Simulation summary

Si: silicon with 3 P added and 4 Si removed, in charge state +1, structure eaf1fb | PBEsol | energy relative to the initial configuration -1.27 eV